Computed values

Formula & Space group & Theory & Remark & Result \\
\hline
InMn2N & #194 & DFT (PBEsol) & not the ground state; without LO-TO splitting & highest optical phonon frequency at Γ 490 cm-1 \\
C5H4F2OS2 & #15 & RS-DDH & - & computed bandgap 6.34 eV \\